Simulation summary

[vdW-DF-cx] In8P5As3 (P3m1), neutral In monovacancy (V_In) (site 3 of 8), calculated in a cell of 48 atoms: net spin moment of the cell = 1.093 μB, largest spin moment on one atom = 0.572 μB
[optB88-vdW] Co-Ag-Cu compound Co6AgCu (C2/m), Ir on the Co site (Ir_Co) (next to 2 Ag, 8 Co and 2 Cu), 1-in-24 replacement (remark: doubtful: it includes the strain energy of another functional's geometry): substitution energy = 0.03 eV
[optPBE-vdW] vanadium nickel platinum silicide (VNiPtSi3) (I212121) (remark: doubtful: it includes the strain energy of another functional's geometry): energy of mixing from VNi2Si3 and VPt2Si3 in the P-4m2 structure = 9.056 meV/atom
[r2SCAN-L] calcium thallium bromide (CaTl2Br4) (C2/m), (100)-oriented surface, 18.3 Å thick film (remark: doubtful: it includes the strain energy of another functional's geometry): surface energy = 0.10 J/m²
[vdW-DF3-opt1] Mg4Y5Zn (P4/mmm): density of states within about 0.2 eV of the Fermi level = 1.278 states/eV per atom
[DFT (r2SCAN)] Ti-Ta-Al compound Ti4TaAl5 (P2/m), (110)-oriented surface, 10.3 Å thick film: work function = 3.79 eV
[hybrid DFT (HSE06)] KTe (dipotassium ditelluride) (P63/mmc), (11-20)-oriented surface, 11.1 Å thick film: computed band gap = 1.61 eV
[r2SCAN+rVV10] barium strontium manganese oxide (BaSrMnO4) (I4mm), Y on the Sr site (Y_Sr), 1-in-4 replacement (remark: doubtful: it includes the strain energy of another functional's geometry): substitution energy = -1.82 eV
[DFT (LDA)] Ga4In4Se5Te3 (Pm), As on the Te site (As_Te) (site 3 of 3), 1-in-6 replacement: computed gap between filled and empty levels = 0.000 eV
[DFT (r2SCAN)] cubic perovskite strontium ferrate(IV), Zr on the Sr site (Zr_Sr), 1-in-7 replacement (remark: doubtful: the result may have an error that comes from the set-up or the analysis): mean distance from the doped site to its 12 nearest neighbours = 2.542 Å
[PET-OMat-S (machine-learned potential)] strontium palladium phosphide (Sr2Pd5P2) (P4/mmm), Ba on the Sr site (Ba_Sr) (16-fold site), 1-in-8 replacement: substitution energy = -1.00 eV
[DFT (r2SCAN)] PbZrO3 (lead zirconate) (Imma), Au on the Pb site (Au_Pb), 1-in-8 replacement: substitution energy = 4.50 eV
[DFT (r2SCAN)] paramontroseite VO2 (Pnma), (100) surface, 18.5 Å film: surface energy = 0.50 J/m²
[DFT-PBEsol] barium silver iodide (BaAgI3) (C2/m), (001)-oriented surface, 5.1 Å thick film: ionization energy = 5.78 eV
[WC] cesium thallium oxide (CsTlO2) (R-3m), (11-20)-oriented surface, 5.3 Å thick film: electron affinity = 2.71 eV
[optB88-vdW] ZrHfS2Te2 (C2/m), sheet, 3 layers thick: work function = 5.10 eV